DFT results

MgS4V2 (space group Imm2, #44), external pressure of 4 GPa | DFT (r2SCAN) | modulus of rigidity (Hill average): 38.42 GPa | Young's modulus E in the Hill approximation: 103.0 GPa | Poisson's ratio (Voigt–Reuss–Hill average): 0.341 | aggregate compressional wave velocity VP: 6.526 km s⁻¹ | polycrystalline transverse sound velocity: 3.204 km s⁻¹